{"formula": "rutile-type IrO₂(1 0 0) surface", "case": "t_film = 6.7 Å", "xc": "DFT (PBEsol)", "E_surf [J/m^2]": 2.24}
{"formula": "WC-type NbN(112̄0) surface", "sg": "P6̄m2", "case": "t_film = 8.9 Å", "xc": "DFT (PBEsol)", "remark": "doubtful: it includes the strain energy of another functional's geometry", "E_surf [J/m^2]": 3.18}
{"formula": "ThGaSi", "sg": "I-4m2", "case": "(100) surface, 6.2 Å film", "xc": "MACE-MPA-0 (machine-learned potential)", "E_surf [J/m^2]": 1.20}
{"formula": "NiAl₂(0 0 1) surface", "sg": "Immm", "case": "t_film = 12.0 Å", "xc": "DFT (PBEsol)", "remark": "doubtful: it includes the strain energy of another functional's geometry", "E_surf [J/m^2]": 1.81}
{"formula": "T′-La₂CuO₄(1 0 0) surface", "sg": "I4/mmm", "case": "t_film = 4.0 Å", "xc": "optB88-vdW", "remark": "doubtful: it includes the strain energy of another functional's geometry", "E_surf [J/m^2]": 1.19}
{"formula": "ordered Sc₀.₈Al₀.₂N(1 1 0) surface", "sg": "I4/mmm", "case": "t_film = 8.9 Å", "xc": "PET-MAD-S 1.6 (machine-learned potential)", "E_surf [J/m^2]": 1.30}
{"formula": "MnFe(1 1 0) surface", "sg": "P4/mmm", "case": "t_film = 5.1 Å", "xc": "DFT (PBEsol)", "remark": "doubtful", "E_surf [J/m^2]": 3.98}
{"formula": "CsBaI3", "sg": "Pnma", "case": "(010) surface, 10.5 Å film", "xc": "PBEsol+D3(BJ)", "remark": "doubtful: it includes the strain energy of another functional's geometry", "E_surf [J/m^2]": 0.31}
{"formula": "D03 Fe₃Si(1 1 0) surface", "case": "t_film = 5.9 Å", "xc": "DFT (PBEsol)", "remark": "doubtful: it includes the strain energy of another functional's geometry", "E_surf [J/m^2]": 2.62}
{"formula": "AgAl(112̄0) surface", "sg": "P6̄m2", "case": "t_film = 7.3 Å", "xc": "revPBE+D3(BJ)", "remark": "doubtful: it includes the strain energy of another functional's geometry", "E_surf [J/m^2]": 1.66}
{"formula": "MgAg₂(1 1 0) surface", "sg": "C2/m", "case": "t_film = 8.9 Å", "xc": "DFT (PBE)", "E_surf [J/m^2]": 0.84}
{"formula": "In₂GaAl₂P₅(112̄0) surface", "sg": "R3m", "case": "t_film = 8.0 Å", "xc": "DFT (PBEsol)", "E_surf [J/m^2]": 0.77}
{"formula": "D023 ZrAl₃(1 0 0) surface", "case": "t_film = 4.0 Å", "xc": "r2SCAN meta-GGA", "remark": "doubtful: it includes the strain energy of another functional's geometry", "E_surf [J/m^2]": 1.81}
{"formula": "monoclinic CoGe(1 1 0) surface", "case": "t_film = 10.6 Å", "xc": "r2SCAN meta-GGA", "E_surf [J/m^2]": 1.70}
{"formula": "CuPt-type GaAs₀.₅Sb₀.₅(112̄0) surface", "case": "t_film = 8.3 Å", "xc": "DFT (PBE)", "E_surf [J/m^2]": 0.46}
{"formula": "LaTiAl₄(112̄0) surface", "sg": "P6/mmm", "case": "t_film = 4.5 Å", "xc": "DFT (PBEsol)", "E_surf [J/m^2]": 1.32}